Simulation summary

1. Na2Li(NO3)3 in Cc: DFT (r2SCAN) formation energy -1.00 eV/atom
2. Hf3GeO8 in P2/c, monoclinic: DFT (r2SCAN) formation energy -3.28 eV/atom